Calculated properties

crystal & space group & system & functional & result \\
\hline
Pb$_{2}$Fe$_{3}$ & R$\bar{3}$m & - & MS0 & N(E) within ~0.2 eV of E$_{F}$ 0.430 states/eV per atom; spin polarisation in the vicinity of the Fermi level 18.15 %; largest on-site spin moment 2.466 μB \\
Co$_{2}$RuGeSi$_{2}$ & Amm2 & +1% strain applied along the [001] axis & HSE06 & N(E) within ~0.2 eV of E$_{F}$ 0.193 states/eV per atom; spin polarisation in the vicinity of the Fermi level 19.64 %; largest on-site spin moment 1.239 μB \\
Nb$_{2}$Ta$_{2}$Ti$_{2}$C$_{3}$ & C2/m & +1.5% (001) biaxial strain, out-of-plane dimension fixed & rev-vdW-DF2 & N(E) within ~0.2 eV of E$_{F}$ 0.550 states/eV per atom; energy relative to the unstrained structure 9.987 meV/atom; mean in-plane normal stress in the tension-positive convention 7.272 GPa \\
Ni$_{2}$IrV$_{2}$Si$_{4}$ & P3m1 & -2% strain applied along the [0001] axis & r²SCAN & N(E) within ~0.2 eV of E$_{F}$ 0.454 states/eV per atom; spin polarisation in the vicinity of the Fermi level -0.69 %; largest on-site spin moment 0.912 μB \\